DFT results

BaMg2PdZn intermetallic (P4/mmm, tetragonal)
functional: r²SCAN
real part ε1 of the complex permittivity for 633 nm light: 4.5
imaginary part of the dielectric function at 633 nm: 13

CaBi intermetallic (P4/mmm, tetragonal)
functional: r2SCAN+rVV10
real part ε1 of the complex permittivity for 633 nm light: -0.85
imaginary part of the dielectric function at 633 nm: 5.0